CaLi₂Ge (110) [Fm3̄m], thickness t = 13.9 Å | WC (remark: doubtful: it includes the strain energy of another functional's geometry) | surface formation energy: 0.8 J/m^2
AlTa₂Zr₃C₂ [P3m1], neutral Zr monovacancy (VZr) (site 2 of 3), 32-atom simulation cell | DFT-r2SCAN | mean outward relaxation of the nearest neighbours around the defect: 0.108 Å | largest displacement of a host atom: 0.108 Å
Mo₃Ti₄, film with its surfaces parallel to the (101̄1) planes, thickness ≈ 11 Å, indexed as {433} in the underlying cubic cell, Hf substituted for the outermost Ti | DFT-PBEsol | work function: 3.2 eV
cubic Y2O3 [Ia-3], Ru substituting for Y (site 1 of 2), 1 in 16 | vdW-DF-cx+U | total spin magnetic moment of the cell: 0.999 μB | maximum local spin moment: 0.808 μB
CdPb₅S₆ [C2/m], Bi-for-Pb substitution (BiPb) (site 3 of 3), site fraction 1/15 | r2SCAN+SOC (remark: doubtful: it includes the strain energy of another functional's geometry) | substitution energy E_sub: 0.9 eV
ordered FeSi₀.₇₅Ge₁.₂₅ [C2] | AM05 (remark: doubtful: it includes the strain energy of another functional's geometry) | formation energy from the elements: -0.1 eV atom⁻¹
PdCo₄Ti₅ [P4/mmm] | DFT-PBEsol | electronic DOS in a window of about ±0.4 eV centered on the Fermi energy: 1.137 states/eV per atom | spin polarization near the Fermi level: 14.42 % | maximum local spin moment: 0.772 μB
TaSi2 [P3112], Sn substituting for Ta, 1 in 9 | mBEEF | electronic DOS in a window of about ±0.4 eV centered on the Fermi energy: 0.304 states/eV per atom
L12 Pt₃Mg (111), thickness t = 9.0 Å | SCAN+rVV10 | theoretical E_gap: 0.0 eV
Bi₂Cs₂O₅ [P1] | MACE-MPA-0 (machine-learned potential) (remark: doubtful: it relaxed to a cell whose proportions differ from the given one's by over 8%) | volume: 24 Å³/atom
YPSe [P2₁/m] | HSEsol | theoretical E_gap: 0.0 eV
OsKOBr₄, Na-for-K substitution (NaK) in a sheet, site fraction 1/4 | DFT-HSE06 | maximum local spin moment: 0.205 μB
SnRh₈ [I4/mmm] | r2SCAN+D3(BJ) | formation energy from the elements: -0.1 eV atom⁻¹
MnMoNbTa [P4mm] | DFT-PBEsol | Debye temperature (elastic): 370.9 K
Ag₂Ca₃F₈ (001) [P2/m], thickness t = 9.6 Å | DFT-PBEsol | ionization potential: 6.2 eV
AcNa₂SbTe₄ [P2/m], neutral Te interstitial (Teᵢ), 32-atom cell, chemical potentials of the pure elements | DFT-r2SCAN | E_f: 0.6 eV
zirconium(IV) selenide [P6₃mc], S-for-Se substitution (SSe) (site 2 of 2), site fraction 1/16 | r2SCAN+D3(BJ) | a: 3.785 Å | c-axis lattice parameter: 12.46 Å | average bond length at the dopant site (3 nearest neighbors): 2.566 Å | relative change in mean atomic volume: -0.612 %
BiGaCsH (112̄0) [P3m1], thickness t = 11.3 Å | DFT (LDA) | electron affinity (EA): 2.8 eV
AgAu₃Sc₂ (110) [P4mm], thickness t = 5.0 Å | r2SCAN+SOC | theoretical E_gap: 0.0 eV
MgZn3S2Te2 [Pm] | WC | volume: 24 Å³/atom
uranium oxide selenide [P4/nmm] | DFT-PBEsol (remark: doubtful) | electronic DOS in a window of about ±0.2 eV centered on the Fermi energy: 2.232 states/eV per atom | spin polarization near the Fermi level: 97.06 %
MnCaF₆ [Fm3̄m] | DFT-r2SCAN (remark: doubtful) | CBM effective mass: 2.23 m₀
SnZnCa (001) [Pnma], thickness t = 15.9 Å | HSEsol | theoretical E_gap: 0.0 eV
Hf4VC5 [I4/mmm], (001) surface, 11.2 Å film | vdW-DF3-opt2 | electronic DOS in a window of about ±0.2 eV centered on the Fermi energy: 0.284 states/eV per atom